Simulation summary

According to r2SCAN, an O atom (bonded to 3 Ga; 3.09 Å from the defect) at interstitial H (charge +1; as a hydroxyl; nearest metals Ga at 2.3 Å, Ga at 2.7 Å, In at 2.7 Å, Ga at 2.8 Å and Ga at 2.9 Å) in amorphous indium gallium oxide with an atomic In:Ga ratio of 1:2 (remark: such values missed their lab check; a learned potential made the glass; includes a lasting rearrangement of the glass) has a quadrupole coupling C_Q of ¹⁷O of 5.83 MHz and a field-gradient asymmetry η of 0.07.
According to LAK on r2SCAN geometries, an O atom (of a hydroxyl; neighbours Ga at 1.89 Å (which has 4 O), Ga at 1.90 Å (4 O); H at 1.018 Å; 1.02 Å from the defect) at interstitial H (charge +1; as a hydroxyl; nearest metals Ga at 2.3 Å, Ga at 2.5 Å, Ga at 2.6 Å, Ga at 3.0 Å and Ga at 3.2 Å) in amorphous indium gallium oxide with an atomic In:Ga ratio of 1:5 (remark: such values missed their lab check; a learned potential made the glass) has a quadrupole coupling C_Q of ¹⁷O of 6.20 MHz and a field-gradient asymmetry η of 0.40.
At the LAK on r2SCAN geometries level, an O atom (of a hydroxyl; neighbours Zn at 1.96 Å (which has 4 O), Zn at 2.04 Å (4 O), Zn at 2.12 Å (4 O); H at 0.979 Å; 0.98 Å from the defect) at interstitial H (charge +1; as a hydroxyl; nearest metals Zn at 2.4 Å, Zn at 2.4 Å, Zn at 2.6 Å, Ga at 2.7 Å and Zn at 2.7 Å) in amorphous Ga-Zn oxide (Ga:Zn = 1:1) (remark: such values missed their lab check; a learned potential made the glass; includes a lasting rearrangement of the glass) shows a quadrupole coupling C_Q of ¹⁷O of -5.58 MHz and a field-gradient asymmetry η of 0.79.
According to HSE06 on r2SCAN geometries, an O atom (bonded to 3 Ga; 2.73 Å from the defect) at an O vacancy (charge 0; the missing O was bonded to 3 Ga; nearest metals Ga at 1.5 Å, Ga at 1.6 Å, Ga at 2.1 Å, Ga at 3.6 Å and Ga at 3.7 Å) in amorphous gallium zinc oxide with an atomic Ga:Zn ratio of 5:1 (remark: such values missed their lab check; a learned potential made the glass) has a quadrupole coupling C_Q of ¹⁷O of 5.61 MHz.
According to LAK on r2SCAN geometries, an O atom (bonded to 3 In; 3.40 Å from the defect) at an O vacancy holding two H (charge 0; as two H on metals; the missing O was bonded to 2 In and 1 Zn; nearest metals Zn at 2.0 Å, In at 2.2 Å, In at 2.5 Å, Zn at 2.7 Å and In at 3.5 Å) in amorphous In-Zn oxide (In:Zn = 5:1) (remark: such values missed their lab check; a learned potential made the glass; includes a lasting rearrangement of the glass) has a quadrupole coupling C_Q of ¹⁷O of -3.46 MHz.
According to HSE06 on r2SCAN geometries, an O atom (neighbours Ga at 1.92 Å (which has 6 O), Ga at 1.97 Å (5 O), In at 2.06 Å (5 O); 2.52 Å from the defect) at an O vacancy (charge 0; the missing O was bonded to 2 In and 1 Ga; nearest metals Ga at 1.5 Å, In at 1.9 Å, In at 2.4 Å, In at 3.2 Å and Ga at 3.3 Å) in amorphous indium gallium oxide with an atomic In:Ga ratio of 2:1 (remark: such values missed their lab check; a learned potential made the glass) has a quadrupole coupling C_Q of ¹⁷O of 4.24 MHz and a field-gradient asymmetry η of 0.48.
At the HSE06 on r2SCAN geometries level, an O atom (bonded to 4 Zn; 3.05 Å from the defect) at interstitial H (charge -1; as a hydroxyl; nearest metals Zn at 2.2 Å, Zn at 2.4 Å, Zn at 2.5 Å, Zn at 2.5 Å and Zn at 2.6 Å) in amorphous indium zinc oxide with an atomic In:Zn ratio of 1:2 (remark: such values missed their lab check; a learned potential made the glass; it may ionize in a larger cell; metals trap two of the electrons, and in HSE06 such forms are almost never as stable as charge +1; includes a lasting rearrangement of the glass) shows a quadrupole coupling C_Q of ¹⁷O of 2.21 MHz.
According to HSE06 on r2SCAN geometries, an O atom (bonded to 3 Ga; 2.97 Å from the defect) at an O vacancy (charge 0; the missing O was bonded to 3 Ga; nearest metals Ga at 1.6 Å, Ga at 1.6 Å, Ga at 2.7 Å, Ga at 3.1 Å and Ga at 3.6 Å) in amorphous Ga2O3 (remark: such values missed their lab check; a learned potential made the glass) has a quadrupole coupling C_Q of ¹⁷O of 5.33 MHz.
At the r2SCAN level, an O atom (bonded to 2 In and 2 Zn; to 1 In and 2 Zn without the defect; 3.53 Å from the defect) at an O vacancy holding one H (charge +1; as H on metal; the missing O was bonded to 2 In and 1 Zn; nearest metals Zn at 1.8 Å, In at 2.1 Å, In at 2.6 Å, In at 3.7 Å and Zn at 3.8 Å) in amorphous indium zinc oxide with an atomic In:Zn ratio of 2:1 (remark: such values missed their lab check; a learned potential made the glass; includes a lasting rearrangement of the glass) shows a quadrupole coupling C_Q of ¹⁷O of 5.26 MHz and a field-gradient asymmetry η of 0.03.
At the HSE06 on r2SCAN geometries level, an O atom (bonded to 3 Ga at 1.84 to 1.87 Å) in amorphous phase of In-Ga-Zn-O with 1:4:1 cation stoichiometry (undefected host, quenched structure no. 3) (remark: such values missed their lab check; a learned potential made the glass) shows a quadrupole coupling C_Q of ¹⁷O of 6.25 MHz.
At the LAK on r2SCAN geometries level, an O atom (bonded to 2 Ga and 1 Zn; 3.67 Å from the defect) at interstitial H (charge +1; as a hydroxyl; nearest metals Ga at 2.4 Å, Zn at 2.5 Å, Ga at 2.8 Å, Zn at 2.9 Å and Ga at 3.1 Å) in amorphous phase of In-Ga-Zn-O with 3:2:1 cation stoichiometry (remark: such values missed their lab check; a learned potential made the glass) shows a quadrupole coupling C_Q of ¹⁷O of 5.13 MHz.
At the HSE06 on r2SCAN geometries level, an O atom (bonded to 1 In and 2 Ga; 2.72 Å from the defect) at an O vacancy (charge 0; the missing O was bonded to 1 In, 1 Ga and 1 Zn; nearest metals In at 1.8 Å, Ga at 2.0 Å, Zn at 2.2 Å, In at 3.3 Å and In at 3.5 Å) in amorphous phase of In-Ga-Zn-O with 2:3:1 cation stoichiometry (remark: such values missed their lab check; a learned potential made the glass; includes a lasting rearrangement of the glass) shows a quadrupole coupling C_Q of ¹⁷O of 5.50 MHz.